Calculated properties

Within DD-RSH-CAM with spin-orbit coupling, Ba2CaMgAl2F14 (C2/c) is found to have a theoretical E_g of 13.83 eV.

Within GW (G0W0 from HSE06), Al₄Ga₂O₉ (P3̄c1, trigonal) is found to have a theoretical E_g of 8.24 eV.